At the DFT-r2SCAN level, monoclinic rubidium copper tungsten sulfide (Rb3Cu3W2S7) [P21] shows a V/N of 27.9 Å³ per atom.